Simulation summary

NaLiAg2Cl4 (space group Pmm2), neutral Ag-on-Li antisite, 32-atom cell, from the pure elements by PBEsol => formation energy E_f 2.79 eV